r²SCAN+rVV10 with HSE06 band edges gives Ta(i) in trigonal Te (space group P3121) (remark: an unsure finite-size correction; a lower state may be missing; a charge may not be stable; such peaks were too low in GaN; this method missed its lab check on levels) a PL band maximum ħω_max for radiative capture of a VBM hole in charge state +1 of 0.29 eV.
RPBE predicts that an isolated Al adatom at the B-type step (triangular microfacet) on Co(0001) (remark: the same calculation in r2SCAN+rVV10 missed its lab check on metal adatoms) has an adatom adsorption energy at the lower step edge, referenced to the isolated atom (negative if bound) of -3.810 eV.
HSE predicts that Al on Si's site next to interstitial O in diamond cubic Si (space group Fd-3m) (charge 0, spin 1/2, about Cs symmetry, nucleus: O with 1 Si at 1.61 Å and 1 Al at 1.69 Å, part of the defect, 2.86 Å from the atom with the most spin) (remark: this charge is never the stable one; probably depends on the cell's size; sensitive to the k-mesh) has an e²qQ/h for ¹⁷O of -3.48 MHz, a η_Q of 0.54, a Voronoi spin population of the atom of 0.033 electrons, a s-projected spin magnetization within the atom's PAW sphere of 0.003 electrons and a p-orbital spin population in the atom's PAW sphere of 0.023 electrons.
transition-state theory on ωB97M-V//r²SCAN+rVV10 predicts that pentakis(dimethylamido)tantalum adsorbed on a full inhibitor layer of acetic acid (bound by AcOH + OH* → C2H3O2* + H2O; 3.4 per nm²), less one molecule per cell, on a-SiO2 with a surface OH coverage of 4.1 per nm² (surface cell area 1.45 nm², p = 10 Pa) (remark: not checked against measurements; one patch of a glass that a learned potential made; the slab has a lower form; with estimated vibrations) has a log10 of the equilibrium site occupancy (fraction of sites) by the intact molecule at 250 °C, neglecting reactions of -8.0.
HSE06-D3(BJ)//r²SCAN+rVV10 predicts that the reaction [C5HF6O2]* + HfCl4 → Cl* + [C5HF6O2]HfCl3 at a full inhibitor layer of hexafluoroacetylacetone (enol) (bound by Hhfac + NH2* → C5HO2F6* + NH3; 1.7 per nm²), less one molecule per cell, on a-Si3N4 with 4.3 NH2/nm² and 4.3 NH/nm² (A = 1.16 nm² per cell) (remark: not checked against measurements; its edge-sharing tetrahedra may be unusually reactive; one patch of a glass that a learned potential made; other bonds change too; the slab has a lower form) has a reaction energy from the separated reactants to the adsorbed products of -1.42 eV and a ΔE_rxn (separated reactants → separated products) of -0.07 eV.
r²SCAN gives the (H(i)–N(C)) defect complex in 4H-SiC (space group P63mc) (C(k) site, total magnetization 0 μ_B (q = +2) and 1 μ_B (q = +1)) (remark: a lower electronic state was found; it has rearranged away from the named sites; one charge is never the lowest (negative U); the pair isn't bound at some charges; one vibration describes it poorly; the carrier changes its orbital on the way; such barriers missed their lab check, and real ones can be far lower) an E_b,p (classical, CC diagram, q = +1 before capture) of 0.29 eV.
HSE06-D3(BJ)//r²SCAN+rVV10 gives the reaction Y* + MoF6(g) → [1 Mo in Y's place, with 3 F adsorbed]* + YF3(g) at a top Y atom (originally bonded to 5 O) on bare bixbyite Y2O3(111) (1.94 nm² cell) (remark: not checked against measurements) a conversion reaction energy of -5.47 eV.
r²SCAN-D4//ωB97X-D3(BJ) predicts that the gas-phase dissociative ionization e⁻ + Rh(EtCp)(C2H4)2 → Rh(C2H4)2 + EtCp⁺ + 2 e⁻ (remark: not checked against measurements; a ground state's spin is unsure) has a thermochemical threshold E_th(0 K) of 11.19 eV.
PBEsol + Boltzmann transport with a constant mean free path predicts that Nb3Si (space group I-4) (crystal structure from r2SCAN) (remark: the same calculation in r2SCAN missed its lab check; a component's sign depends on the scattering that is assumed) has an initial slope dρ_H/dB of the ordinary Hall resistivity for B ∥ a at 295 K (negative if electron-like) of -2.08 ×10⁻¹⁰ m³/C, an ordinary part of the weak-field Hall coefficient at 295 K for H//c (R_H < 0 if electron-like) of -2.98 ×10⁻¹⁰ m³/C and a direction-averaged initial slope dρ_H/dB of the ordinary Hall resistivity at 295 K (negative if electron-like) of -2.38 ×10⁻¹⁰ m³/C.
r²SCAN gives Li2Sr3 (space group P42/mnm) (crystal structure from r2SCAN) (remark: the structure isn't fully relaxed) a mean Fermi velocity v_F of 3.92 ×10⁵ m/s.
r²SCAN on r²SCAN+rVV10 geometries gives a C atom (bonded to 3 H and C; one of 8 alike) of gaseous tetrakis(diethylamido)titanium (Ti(NEt2)4) (isolated gas-phase molecule) a ground-state partial charge on C from Bader analysis of 0.01 e, a Bader atomic charge q(C) in the core-hole final state, hole charge counted of -1.10 e and a range (max − min) of C 1s shifts over like atoms in the initial-state approximation of 0.14 eV.
r²SCAN+rVV10 predicts that antipolar orthorhombic (Pbca) ZrO2 with La on 6.25% of the cation sites, Ge on 3.12% of the cation sites and compensating vacancies on 1.56% of the O sites (stress-free, one quasi-random Zr29La2GeO63 cell) (remark: not checked against measurements) has a calculated VBM–CBM gap (counting any defect levels) of 4.05 eV.
LDA predicts that a 3-layer stack of BN in Ab Bc Ca stacking (stacking written from the bottom layer up, anion sites capitalized, field-effect doping with two symmetric gates, 300 K electronic temperature, no relaxation upon doping) (remark: not checked against measurements) has a fraction of the 2DHG in layer 1 from the bottom at sheet density p_s = 0.3×10¹³ cm⁻² of 0.90, a fraction of the 2DHG in layer 2 from the bottom at sheet density p_s = 0.3×10¹³ cm⁻² of 0.10 and a fraction of the 2DHG in layer 3 from the bottom at sheet density p_s = 0.3×10¹³ cm⁻² of 0.01.
r²SCAN+rVV10 predicts that a slab model of the orthorhombic Pca21 Hf0.5Zr0.5O2 (001) surface (free-standing, 6 cation layers) (c as the polar axis, Hf and Zr alternating plane by plane, 26 Å² slab cell carrying 1 added F⁻ on its positive face and the same number of added H⁺ on its negative face) (remark: not checked against measurements) has a cation layer 1–2 spacing change vs. bulk (layer 1 at the positive polar face) of -5.5 %, a cation layer 2–3 spacing change vs. bulk (layer 1 at the positive polar face) of -0.8 %, a cation layer 3–4 spacing change vs. bulk (layer 1 at the positive polar face) of -0.7 %, a cation layer 4–5 spacing change vs. bulk (layer 1 at the positive polar face) of 0.4 % and a cation layer 5–6 spacing change vs. bulk (layer 1 at the positive polar face) of -1.3 %.
LAK on r²SCAN geometries predicts that an O atom (bonded to 1 In and 2 Zn; to 1 In and 3 Zn without the defect; 3.24 Å from the defect) at an O vacancy (charge +2; the missing O was bonded to 2 Ga and 1 Zn; nearest metals Zn at 1.6 Å, Ga at 2.3 Å, Ga at 2.3 Å, Ga at 2.6 Å and Ga at 3.2 Å) in amorphous InGaZnO4 (remark: such values missed their lab check; a learned potential made the glass) has a ¹⁷O quadrupolar coupling constant C_Q of 4.20 MHz.
BEEF-vdW on rev-vdW-DF2 geometries predicts that an ordered monolayer of the thiol C6H5F9S (R-SH → RS* + ½ H2, R = 1H,1H,2H,2H-perfluorohexyl) on bare Cu(111) surface (coverage 2.6 molecules nm⁻², 1 per surface cell) (remark: not checked against measurements; without the metal adatoms that real thiolates bind) has a reaction energy per molecule relative to the uncoated surface and gas-phase molecules (negative = favorable) of -1.15 eV.
scalar-relativistic MP2 predicts that an isolated pair of neutral Co and Tl atoms (lowest electronic state found, relative to the separate atoms) (remark: not checked against measurements; lacks spin-orbit coupling, which matters here; far from CCSD(T), as second order isn't enough) has an interaction energy at a separation of 1.6 Å of 11.67 eV and an interaction energy at a separation of 1.8 Å of 3.406 eV.
r²SCAN ΔSCF predicts that a Zn atom (neighbours O at 1.87, 1.95, 1.96 and 2.09 Å; nearest metal In at 2.94 Å) in amorphous In-Ga-Zn oxide (In:Ga:Zn = 4:1:1) (defect-free, quenched sample 4) (remark: not checked against measurements; a learned potential made the glass) has a Zn 2p core-level binding energy shift relative to the Zn average in the defect-free film of 0.29 eV.
transition-state theory on ωB97M-V//r²SCAN+rVV10 gives bis(ethylcyclopentadienyl)ruthenium adsorbed on a full inhibitor layer of acetylacetone (enol) (bound by Hacac + OH* → C5H7O2* + H2O; 3.6 per nm²), less one molecule per cell, on amorphous Al2O3 with 7.2 OH per nm² (1.11 nm² cell) (remark: not checked against measurements; one patch of a glass that a learned potential made; the slab has a lower form; with estimated vibrations) a k_B T² d ln k_des/dT for molecular desorption at 250 °C of 0.76 eV, a log10 of the rate coefficient for molecular desorption in s⁻¹ at 150 °C of 9.2, a log10 of the rate coefficient for molecular desorption in s⁻¹ at 250 °C of 11.0 and a log10 of the rate coefficient for molecular desorption in s⁻¹ at 350 °C of 12.1.
r²SCAN+rVV10 predicts that a loss peak (mostly the O-H stretch of hydrogen-bonded OH bonded to two Hf) in the infrared difference spectrum (after less before, reacting groups only, field normal to the surface, 20 cm-1 line width) of the step O-H* + HfCl4 → O-HfCl3* + HCl on hydroxylated monoclinic HfO2(-111), with 2.3 terminal OH and 2.3 bridging OH per nm² (1.3 nm² cell) (remark: not checked against measurements; the product may have lower forms) has an IR intensity loss per cell (equivalent single line of the same peak height) of 75 km/mol.
ωB97M-V//ωB97X-D3(BJ) predicts that gaseous AlMe(CH2SiMe3) (name: methyl(trimethylsilylmethyl)aluminium) (remark: not checked against measurements) has an EA_ad of 1.09 eV.
HSE predicts that lithium- and zirconium-codoped wurtzite GaN, with 12.5% and 25% of cation sites occupied, respectively (σ = 0, single SQS configuration, Ga30Zr12Li6N48) (remark: the same calculation in r2SCAN+rVV10 missed its lab check) has an ε∞ (E ⊥ c) of 5.58 and an ε_∞,∥ of 5.80.
ωB97X-D3(BJ) gives gaseous Si(NCO)4⁺ (doublet, cation of: tetrakis(isocyanato)silane) a charge on the Si atom from Hirshfeld population analysis (HPA) of 0.65 e, a least positive Hirshfeld charge on one isocyanato ligand of -0.03 e, a most positive Hirshfeld charge on one isocyanato ligand of 0.21 e, a Si Hirshfeld spin population of 0.01, a lowest Hirshfeld spin population on one isocyanato ligand of 0.00 and a highest Hirshfeld spin population on one isocyanato ligand of 0.49.
HSE06-D3(BJ)//r²SCAN+rVV10 predicts that an inhibitor layer of butylphosphonic acid (bound by BuPO3H2 + OH* → PC4H10O3* + H2O) on amorphous MoO3, OH coverage 4.1 nm⁻² (native MoOx model) (A = 1.46 nm² per cell) (remark: r2SCAN+rVV10 missed its lab check on layers' densities and losses; one patch of a glass that a learned potential made; sensitive to the site; some protons have moved) has a reaction energy per added molecule from 0 to 0.7 per nm² of -1.05 eV, a reaction energy per added molecule from 0.7 to 1.4 per nm² of -0.92 eV, a reaction energy per added molecule from 1.4 to 2 per nm² of -1.24 eV, a reaction energy per added molecule from 2 to 2.7 per nm² of -0.14 eV and a reaction energy per added molecule from 2.7 to 3.4 per nm² of -0.61 eV.
HSE06 ΔSCF on r²SCAN geometries predicts that an O atom (of a hydroxyl; neighbours Ga at 1.97 Å (which has 4 O), In at 2.32 Å (4 O), In at 2.41 Å (6 O); H at 1.006 Å; 1.01 Å from the defect) at interstitial H (charge -1; as a hydroxyl; nearest metals Ga at 2.4 Å, In at 2.4 Å, Ga at 2.4 Å, In at 2.7 Å and Ga at 2.7 Å) in amorphous indium-gallium oxide (2:1 In:Ga) (remark: a learned potential made the glass; the structure isn't a minimum in HSE06; metals trap two of the electrons, and in HSE06 such forms are almost never as stable as charge +1; without the cell's charged background, about 0.2 eV higher per unit of positive charge) has an O 1s core-level binding energy shift relative to the O average in the defect-free film of 2.01 eV.
scalar-relativistic MP2 gives a pair of neutral Al and Se atoms in vacuum (lowest-energy state found, with respect to the isolated atoms) (remark: not checked against measurements) an interaction energy at a separation of 2 Å of -3.587 eV.
optB86b-vdW on r²SCAN geometries gives Ni(C) in WC (space group P-6m2) (chemical potentials bounded by the elemental phases or spontaneous vacancy formation, competing compounds not considered) (remark: not checked against measurements) an E_sol(Ni), W-rich, μ_Ni = E_bulk(Ni) of 4.92 eV and an E_sol(Ni), C-rich, μ_Ni = E_bulk(Ni) of 5.41 eV.
LDA predicts that ZrO2:Ti (Pca2₁, Ti on 6.25% of cation sites) (film orientation (001), biaxial strain -1%, alloy model: one Zr30Ti2O64 SQS, domain state: single, tensor axes: 1 = long axis, 3 = P direction from the fluorite reference) (remark: not checked against measurements) has an elastic tensor component C44 of 86 GPa, an elastic tensor component C55 of 95 GPa and an elastic tensor component C66 of 138 GPa.
PBE0-D3(BJ)/SMD//B3LYP-D4 predicts that the aqueous cleavage of the Si-O bond of Si(OH)F2-OSiH3 (a cluster model of SiO2) by HF2⁻ (4 further explicit waters, etchant at 1 mol/L, associative path) (remark: this method missed its lab check; the change with temperature is unreliable) has a decadic logarithm of the Eyring–Polanyi rate per bond in s⁻¹ at 80 °C with etchant at 1 mol dm⁻³ of 6.9.
r²SCAN gives an O atom (bonded to 2 In and 1 Ga; 3.80 Å from the defect) at an O vacancy holding two H (charge +2; as one H on metal and a hydroxyl; the missing O was bonded to 4 In; nearest metals In at 2.1 Å, In at 2.2 Å, In at 2.3 Å, In at 2.3 Å and In at 3.4 Å) in amorphous In-Ga-Zn oxide (In:Ga:Zn = 10:1:1) (remark: such values missed their lab check; a learned potential made the glass; the sign means little, as η is near 1) a ¹⁷O quadrupolar coupling constant C_Q of 3.90 MHz and an asymmetry parameter η of the electric field gradient tensor of 0.98.
r²SCAN-D4//ωB97X-D3(BJ) predicts that Br-atom loss on electron ionization of gaseous TaClBr4 (products: TaClBr3⁺ + Br + 2 e⁻) (remark: not checked against measurements) has a thermochemical threshold E_th(0 K) of 9.85 eV.
transition-state theory on ωB97M(2)//PBE0-D3(BJ) predicts that the gas-phase reaction B(NHMe)3 → BH(NHMe)2 + HN=CH2 (remark: not checked against measurements) has a log10 of the HPL rate constant k∞ in s⁻¹ at 200 °C of -23.0, a log10 of the HPL rate constant k∞ in s⁻¹ at 300 °C of -16.7 and a log10 of the HPL rate constant k∞ in s⁻¹ at 400 °C of -12.3.